First-principles data

RPBE on r²SCAN geometries predicts that vacancy-mediated Hf diffusion in trigonal Ta2C (tantalum hemicarbide) [P-3m1, #164] (Ta-substitutional, in a pair with V_Ta, rich limits at Δμ_i = 0 or zero vacancy formation energy, whichever is reached first, without other compounds) (remark: the same calculation in r2SCAN missed its lab check; diffusion in real samples may be far faster) has a diffusion activation energy at the equilibrium vacancy concentration under Ta-rich conditions of 8.30 eV and a diffusion activation energy at the equilibrium vacancy concentration under C-rich conditions of 7.31 eV.
r²SCAN+rVV10 predicts that hexagonal MoS2 (molybdenum disulphide) [P63/mmc, #194] (2H, (10-10)[-12-10] shear, all other stress components relaxed) has a strain along the plane normal under 1.4% shear of 0.0 %, a strain along the plane normal under 3.5% shear of 0.1 %, a strain along the plane normal under 7% shear of 0.5 %, a strain along the plane normal under 10.5% shear of 1.2 % and a strain along the plane normal under 14% shear of 2.0 %.